First-principles data

formula; symmetry; system; method; remark; result
Ge2BiSbTe4Se; Cm, No. 8; -; DFT (PBE); doubtful: the cell and its end members may not have kept one structure; mixing energy relative to Ge2BiSbTe5 and Ge2BiSbSe5 in the Cm structure -0.481 meV atom⁻¹
HfZrSeS3O2; -; As substituting for O (next to 1 S) in a sheet, under -2% of biaxial strain in its plane, 25% As; r2SCAN meta-GGA; doubtful; work function 5.23 eV
ordered Zr0.25Ti0.75Si2; Amm2, No. 38; neutral antisite Zr on the Ti sublattice (ZrTi) (site 1 of 2), 36-atom host supercell; r2SCAN meta-GGA; -; DOS within ~0.4 eV of EF 0.259 states/eV per atom
Mg3P2 (magnesium phosphide); P-3m1, No. 164; (11-20) slab, film thickness 8.3 Å; HSEsol; -; ionization potential 4.75 eV
SrAg2Au3; Cmmm, No. 65; -; DFT (PBEsol); -; volume 21.0 Å^3/atom
WMoAl6; P-1; -; DFT (PBEsol); -; "DOS within ~0.4 eV of EF 0.523 states/eV per atom; spin polarization ratio near the Fermi energy 6.40 %; largest atomic spin magnetic moment 0.396 Bohr magnetons"
Ga3As2Sb; Imm2, No. 44; -; DFT (PBE); -; volume 25.9 Å^3/atom
MnP-type chromium phosphide; -; (100) slab, film thickness 10.6 Å; optB88-vdW; doubtful; theoretical energy band gap 0.00 eV
ordered SnS0.5Se1.5; P21/m, No. 11; two-dimensional crystal, 2 ML; PBE0@PBE; -; theoretical energy band gap 2.16 eV
ordered Mg0.75Zn0.25Te; P-43m, No. 215; -; DFT (PBE); -; theoretical energy band gap 1.80 eV
ordered In0.5Ga0.5S0.5Se0.5; Cm, No. 8; two-dimensional crystal, 2 ML; HSE06@PBE; doubtful; electron affinity (EA) 3.96 eV
ordered Ga0.5Al0.5As0.375Sb0.625; P1, No. 1; Sn-on-Ga substitution (SnGa) (site 1 of 4), substitution level 1/8; DFT (PBE); -; "a 4.323 angstrom; unit-cell parameter b 7.408 angstrom; c lattice constant 14.70 angstrom; ⟨dNN⟩ (dopant site, 4-fold coordination) 2.812 angstrom; relative change in volume per atom 1.779 %"